Computed values

With BEEF-vdW on rescaled rev-vdW-DF2 geometries, we obtain for ruthenium replacing one molybdenum atom 4.6 Å below the tetragonal MoSi₂(110) surface terminated by molybdenum and silicon (remark: the same calculation in rev-vdW-DF2 missed its lab check on pure metals) a reaction energy ΔE for host + Ru(s) → Ru-substituted host + Mo(s) of 0.37 eV.